Compound  Symmetry  Case  Functional  Remark  Result
quartz (silica)  P3_221, No. 154  N dopant on an O site adjacent to a Ga dopant on a Si site, charge -1, spin 1/2, about C1 symmetry, nucleus: O with 2 Si at 1.60 to 1.63 Å, 2.81 Å from the atom with the most spin  hybrid DFT (HSE06)  -  smallest-magnitude principal value of the ¹⁷O hyperfine tensor -0.91 MHz; ¹⁷O A-tensor eigenvalue of intermediate magnitude 2.33 MHz; oxygen-17 hyperfine interaction tensor eigenvalue farthest from zero 2.82 MHz; core-polarization contribution to the ¹⁷O isotropic hyperfine coupling constant 0.78 MHz
otherwise clean Si(001)-2×1 under +1.5% in-plane strain  -  reaction SiH2* → SiH* + H* (decomposition of an adsorbed fragment; the group's H moves to a surface Si atom that is two bonds from its site) bridging the two atoms of one dimer (Si and Si), A = 2.44 nm² per surface cell  r2SCAN+rVV10  -  ZPE correction to E_a -0.10 eV
solid W(C11H11)(allyl)(CO)2 (C11H11 has SMILES Cc1ccc(C)[c-]2cccc12)  -  molecular crystal, space group P21/c, 4 formula units per primitive cell, hypothetical packing copied from the Mo analogue  rev-vdW-DF2  -  ρ 2.057 g/cc; lattice parameter (unique axis) 13.604 Å
the gas-phase dissociative electron attachment e⁻ + CrO2(OH)2 → CrO2(OH) + OH⁻  -  -  CCSD(T)//ωB97X-D3(BJ)  not checked against measurements; some of this molecule's thresholds have a large triples correction; spin-contaminated  thermochemical threshold at 0 K 2.05 eV